Simulation summary

Experiment gives Si3N4 (phase not stated) a mean surface energy of 1.8 J/m² (clean powder). the alpha-Si3N4 (10-12) surface was studied in r2SCAN+rVV10, where its surface energy equals 3.1 J m-2.